First-principles data

[rev-vdW-DF2//r2SCAN+rVV10] clean (110) facet of W, reaction Mo(CO)6 → Mo(CO)5* + CO* at a full inhibitor layer of benzaldehyde (bound by benzaldehyde → C7H5O* + ½ H2; 2.0 per nm²), less one molecule per cell,, 1.48 nm² surface unit cell (remark: not checked against measurements; from a constrained structure, not a true saddle): transition-state energy (relative to the separated reactants) = -4.72 eV, activation barrier (from the adsorbed state) = 0.02 eV, shift of the transition-state energy by the inhibitor (inhibited less uninhibited surface, each at its best site) = 0.12 eV
[HSE06-D3(BJ)//r2SCAN+rVV10] amorphous Si3N4 film surface with NH2 and NH site densities of 4.3 and 4.3 nm⁻², respectively, reaction Ru(tmm)(CO)3 → Ru(tmm)(CO)2* + CO (Ru(tmm)(CO)3 = tricarbonyl(trimethylenemethane)ruthenium) at a full inhibitor layer of benzenethiol (bound by PhSH + NH2* → C6H5S* + NH3; 3.4 per nm²), less one molecule per cell,, 1.16 nm² surface unit cell (remark: not checked against measurements; an unconfirmed saddle; its edge-sharing tetrahedra may be unusually reactive; one patch of a glass that a learned potential made; the slab has a lower form): transition-state energy (relative to the separated reactants) = 1.79 eV, activation barrier (from the adsorbed state) = 2.36 eV, shift of the transition-state energy by the inhibitor (inhibited less uninhibited surface, each at its best site) = 0.95 eV
[optB88-vdW//r2SCAN+rVV10] a-SiO2 (4.1 OH/nm²), reaction O-H* + MoO2Cl2 → O-MoO2Cl* + HCl at a full inhibitor layer of 1,2,4-triazole (bound by triazole + OH* → C2H2N3* + H2O; 3.4 per nm²), less one molecule per cell,, 1.45 nm² surface unit cell (remark: not checked against measurements; one patch of a glass that a learned potential made; the slab has a lower form): transition-state energy (relative to the separated reactants) = -0.22 eV, activation barrier (from the adsorbed state) = 0.87 eV, reaction energy (from the separated reactants to the separated products) = 0.03 eV
[rev-vdW-DF2//r2SCAN+rVV10] bare Ru(0001), reaction [C6H15O3Si]* + Ru(EtCp)(dmpd) → dmpd* + [C6H15O3Si]Ru(EtCp)* (Ru(EtCp)(dmpd) = (2,4-dimethylpentadienyl)(ethylcyclopentadienyl)ruthenium) at a full inhibitor layer of trimethoxy(propyl)silane (bound by Si(nPr)(OMe)3 → SiC6H15O3* + ½ H2; 1.9 per nm²), 1.57 nm² cell (remark: not checked against measurements; from a constrained structure, not a true saddle): transition-state energy (relative to the separated reactants) = 3.65 eV, activation barrier (from the adsorbed state) = 4.28 eV
[rev-vdW-DF2//r2SCAN+rVV10] amorphous Al2O3 with 7.2 F per nm², reaction MoOCl4 → MoOCl3* + Cl*, 1.11 nm² cell (remark: r2SCAN+rVV10 missed its lab check on barriers; one patch of a glass that a learned potential made; the slab has a lower form): transition-state energy (relative to the separated reactants) = -0.47 eV
[rev-vdW-DF2//r2SCAN+rVV10] a-HfO2 (6.7 OH/nm²), reaction O-H* + Hf(MeCp)2Me(OMe) → O-Hf(MeCp)2(OMe)* + CH4 (Hf(MeCp)2Me(OMe) = methoxo(methyl)bis(methylcyclopentadienyl)hafnium) at a full inhibitor layer of acetic acid (bound by AcOH + OH* → C2H3O2* + H2O; 6.7 per nm²), less one molecule per cell,, 1.19 nm² surface unit cell (remark: not checked against measurements; a lower path may exist; a spectator ligand has slipped on or left its metal; a surface atom is drawn up, over an unknown barrier; an unconfirmed saddle; one patch of a glass that a learned potential made): transition-state energy (relative to the separated reactants) = 1.19 eV, activation barrier (from the adsorbed state) = 1.88 eV, shift of the transition-state energy by the inhibitor (inhibited less uninhibited surface, each at its best site) = 1.59 eV
[r2SCAN on r2SCAN+rVV10 geometries] amorphous silicon oxyfluoride (SiOF) whose F atomic fraction is 7% (represented by Si36F8O68), reaction Si-F + HBr → Si-Br + HF of one molecule with one Si-F bond, at one 1.58 Å Si–F bond selected for a low product energy, attacked Si coordinated by 1 F and 3 O, leaving F by 1 Si (remark: barely checked against measurements; the glass is a bond-switching model; probably about 0.2 eV too low, to judge by coupled cluster on molecules): transition-state energy (relative to the free gas and the empty glass) = 1.76 eV, activation barrier (from the molecule's lowest state beside the bond) = 1.94 eV
[rev-vdW-DF2//r2SCAN+rVV10] m-ZrO2(-111) hydroxylated with 4.5 bridging OH nm⁻², reaction O-H* + Ru(tmm)(CO)3 → O-Ru(CO)3(tmm·H)* (Ru(tmm)(CO)3 = tricarbonyl(trimethylenemethane)ruthenium) at a full inhibitor layer of butanal (bound by butanal + H* → C4H9O*; 3.0 per nm²), less one molecule per cell,, 1.33 nm² surface unit cell (remark: not checked against measurements; from a constrained structure, not a true saddle; the true top may be higher): transition-state energy (relative to the separated reactants) = 0.34 eV, activation barrier (from the adsorbed state) = 1.13 eV, shift of the transition-state energy by the inhibitor (inhibited less uninhibited surface, each at its best site) = -0.05 eV